DFT results

compound & space group & functional & m$_e$* (DOS) [m_e] & CB effective density of states at 300 K [cm⁻³] & splitting between the lowest CB and the next like-spin CB [eV] & hole effective mass m$_p$* [m_e] & effective hole mass for density of states calculations [m_e] & effective density of states at the valence band edge at 300 K [cm⁻³] \\
\hline
C$_8$H$_7$CuF$_3$N$_4$O$_4$S & Cc & r2SCAN+rVV10 & 7.1 & 4.7e+20 & 1.13 & 29 & 14 & 1.3e+21 \\